Compound; Symmetry; System; Functional; Result
CdHg3S2Se2; Cmm2; fixed Hg3ZnS2Se2 cell; HSE06; "calculated smallest direct gap 0.583 eV; median energy of the optical transitions 4.413 eV"
HfOSe; P4/nmm; -2.25% biaxial strain in the (110) plane; HSE06; "calculated smallest direct gap 1.436 eV; energy relative to the unstrained cell 15.46 meV/atom; mean in-plane stress, positive in tension -7.917 GPa"
Y2Cd3O6; R3m; fixed Mg3Y2O6 cell; evGW0@r2SCAN; calculated smallest direct gap 2.056 eV
C5H7Cl2N5; Pnma; -; sX-LDA; calculated smallest direct gap 3.643 eV
C6H4ClN3; P-1; P = 1 GPa; PBEsol+D3(BJ); calculated smallest direct gap 2.734 eV
Al4GaN2P3; I-4m2; uniaxial strain ε = +0.5% along [001]; HSE06; "calculated smallest direct gap 0.573 eV; energy relative to the unstrained cell 0.123 meV/atom; uniaxial stress, positive in tension 0.458 GPa"
Sr2Ca2MgCdP4; Cm; -1% uniaxial strain along [100]; evGW0@PBEsol; calculated smallest direct gap 2.160 eV
NaCs3Te4; Immm; uniaxial strain ε = +0.8% along [001]; HSE06; "calculated smallest direct gap 1.578 eV; energy relative to the unstrained cell 0.202 meV/atom; uniaxial stress, positive in tension 0.168 GPa"
SnPb4Se2Te3; R-3m; (0001) in-plane biaxial strain of +0.75%; PBEsol; calculated smallest direct gap 0.275 eV
KRbH2S2O6; P1; -; HSE06; calculated smallest direct gap 6.520 eV
Sb4Ta2O11; P-1; -; AK13; calculated smallest direct gap 3.298 eV
Sn2Sb2Te3S2; Cm; -; mBJ; calculated smallest direct gap 0.390 eV